DFT results

C54 TiSi2 [Fddd], Pb substituting for Si, 1 in 24 by r²SCAN => energy of substitution 2.48 eV
ordered In0.6Al0.4P [C2], Ga(In) defect (site 1 of 2), dopant: Ga, 16.7% by HSE => lattice constant a 12.68 angstrom, lattice parameter b 5.673 angstrom, c-axis lattice parameter 8.965 angstrom, ⟨dNN⟩ (dopant site, 4-fold coordination) 2.389 angstrom, lattice volume change on a per-atom basis -2.537 %
VW2MoSi8 [P4/mmm], Si(Mo) (q = 0) defect, 48-site supercell, all Δμ = 0 relative to the elemental phases by HSE (remark: doubtful: it includes the strain energy of another functional's geometry) => formation enthalpy 5.91 eV
Zr3TiPd12 [P-3m1] by EAM (force field) => transverse sound velocity vt of the polycrystalline aggregate 1.718 km s⁻¹, ΘD (elastic) 226.5 K